Simulation summary

1. otherwise hydrogen-saturated 2×1 silicon (001) surface, band of the umbrella of GeH3 bonded to Ge (2 modes per cell) at the reacting site after the step Ge2H6(g) → GeH3* + GeH3* (at the two atoms of one dimer (bare Ge and bare Ge)), 2.4 nm² surface cell: rev-vdW-DF2 (remark: not checked against measurements; the product may have lower forms) infrared intensity (per cell, field normal to the surface) 170 km/mol
2. β-Si3N4(0001) surface terminated with 6.0 NH2 and 6.0 NH per nm², band of the rock of CH3 bonded to Si (the 3rd highest in wavenumber of 3 such; 2 modes per cell) at the reacting site after the step N-H* + SiMe3Cl → N-SiMe2Cl* + CH4, 1.5 nm² surface cell: rev-vdW-DF2 (remark: not checked against measurements; the product may have lower forms) infrared intensity (per cell, field normal to the surface) 7.6 km/mol
3. H-saturated Si0.5Ge0.5(100)-(2×1) with one H per dimerized surface atom, band of the Si-H stretch of SiH bonded to three Ge (one mode per cell) at the reacting site after the step Si-H* + Hf(NMe2)4 → Si-Hf(NMe2)3* + HNMe2, 1.2 nm² surface cell: DFT-PBEsol (remark: not checked against measurements; one random arrangement of the alloy; the product may have lower forms) infrared intensity (per cell, field normal to the surface) 13 km/mol
4. hydroxylated monoclinic HfO2(-111), with 2.3 terminal OH and 2.3 bridging OH per nm², band of the O-H stretch of weakly hydrogen-bonded OH bonded to two Hf (one mode per cell) at the reacting site after the step O-H* + HfI4 → O-HfI3* + HI, 1.3 nm² cell: DFT-PBEsol (remark: not checked against measurements; the product may have lower forms) infrared intensity (per cell, field normal to the surface) 0.7 km/mol
5. AlN(0001) surface with 75% of the surface Al sites terminated by OH and 25% by H2O, band of the O-H stretch of weakly hydrogen-bonded OH bonded to Al (the lower in wavenumber of 2 such; 5 modes per cell), 1.0 nm² surface cell: DFT-PBEsol (remark: not checked against measurements; the slab has an unscreened polarization field; rough, from few k-points) infrared intensity (per cell, summed over both in-plane directions) 1200 km/mol
6. α-cristobalite SiO2(101) at a coverage of 4.9 NH2 nm⁻², band of the C-H stretch of CH2 bonded to C and N (mixed with the antisymmetric C-H stretch of CH3 bonded to C; the higher in wavenumber of 2 such; one mode per cell) at the reacting site after the step N-H* + Hf(NEtMe)4 → N-Hf(NEtMe)3* + HNEtMe, 1.6 nm² surface cell: DFT-PBEsol (remark: not checked against measurements; one of several forms of this termination; the product may have lower forms) infrared intensity (per cell, field normal to the surface) 3.8 km/mol
7. H-terminated Ge(111) (one H per surface Ge atom), band of the bend of GeH bonded to three Ge (2 modes per cell) at the reacting site before the step Ge-H* + HfCl4 → Ge-HfCl3* + HCl, 1.2 nm² surface cell: r2SCAN+rVV10 (remark: not checked against measurements; this method's intensities are noisy on Si and Ge, and weak ones by twofold or more) infrared intensity (per cell, field normal to the surface) 0.0 km/mol
8. uncovered (111) face of copper, band of the C-H stretch of CH bonded to two C and Cu (one mode per cell) at the reacting site after the step aniline → NHPh* + H* (aniline dissociates at a bond to H), 0.9 nm² surface cell: rev-vdW-DF2 (remark: not checked against measurements; the product may have lower forms) infrared intensity (per cell, field normal to the surface) 0.3 km/mol
9. hydroxylated α-Al2O3(0001), with 15.3 bridging OH per nm², band of the bend of OH bonded to two Al (the highest in wavenumber of 4 such; one mode per cell) at the reacting site after the step O-H* + O-HfCl3* → (O)2HfCl2* + HCl (earlier: HfCl4 binds at O-H and loses Cl as HCl), 1.4 nm² cell: r2SCAN+rVV10 (remark: not checked against measurements; the product may have lower forms) infrared intensity (per cell, field normal to the surface) 0.7 km/mol
10. (000-1) face of 4H-SiC with each surface carbon capped by a single hydrogen atom, band of the bend of CH bonded to three Si (mixed with the antisymmetric Si-C stretch of CH bonded to three Si; 11 modes per cell), 1.0 nm² surface cell: rev-vdW-DF2 (remark: not checked against measurements) infrared intensity (per cell, field normal to the surface) 0.0 km/mol